Calculated properties

L12 Ni₃Pd in #221 by LDA (remark: doubtful) => average Fermi velocity 2.390 10⁵ m/s